Compound; Case; Method; Closest C-Co separation at the solute atom [Å]; Closest C-Si separation at the solute atom [Å]; C solute charge from Bader analysis [e]; Atomic volume of the C solute (Voronoi) [Å3]
carbon substituting for silicon at the Σ3 (112)[1-10] symmetric tilt grain boundary in fluorite CoSi2; most favorable segregation site, 1 solute per 1.04 nm²; r²SCAN; 1.88; 2.30; -0.95; 10.0